DFT results

With DFT-HSE06, we obtain for an atomically thin sheet of ordered InTe0.5S0.5 (remark: doubtful: it includes the strain energy of another functional's geometry) an energy of mixing from InS and InTe as such sheets of 5.226 meV/atom. Calculations on a sheet of In4TeS3 with PBE+D3(BJ) yield an energy of mixing from InS and InTe as such sheets of 6.708 meV/atom.